Simulation summary

At the HSE06 level, AlBNP in P3m1 shows a theoretical electronic band gap of 2.1 eV.